Simulation summary

r²SCAN ΔSCF on r²SCAN+rVV10 geometries predicts that a C atom (bonded to H and 2 C; C-C 1.38 to 1.39 Å; one of 2 alike) of intact adsorbed pyridine on bare amorphous Al2O3 (coverage 0.90 per nm²) (remark: not checked against measurements; one small patch, and a learned potential made the glass; a bond of the surface opens; less sure, as electrons probably drifted into a level that the hole pulls down) has a core-level C 1s binding-energy shift (relative to C bonded to H and 2 C in gaseous pyridine, the lower in binding energy of 2 such) of 1.31 eV, an initial-state part of the C 1s shift (relative to C bonded to H and 2 C in gaseous pyridine, the lower in binding energy of 2 such) of 2.17 eV and a final-state (screening) part of the C 1s shift (relative to C bonded to H and 2 C in gaseous pyridine, the lower in binding energy of 2 such) of -0.86 eV.